crystal	case	theory	remark	XPS chemical shift of Si 2p3/2 vs. Si bonded to 2 Cl in SiCl2(g) [eV]	initial-state component of the Si 2p3/2 binding energy shift with respect to Si coordinated by 2 Cl atoms in gaseous SiCl2 [eV]	Si 2p3/2 final-state shift (screening part only) vs. Si bonded to 2 Cl in SiCl2(g) [eV]
α-cristobalite SiO2 (101) with a trimethylsiloxy grafting density of 2.4 nm⁻² and a surface OH density of 2.4 nm⁻²	Si atom (in Cl2Si; bonded to 2 Cl, and to C and Si of the surface) of reacted SiCl2 (turned into CH3Cl2Si (with CH3 from the slab, on Si)), adsorbate coverage of 0.61 per nm²	r2SCAN ΔSCF on r2SCAN+rVV10 geometries	not checked against measurements; one of several forms of this termination; other products may be lower	-2.79	-1.25	-1.54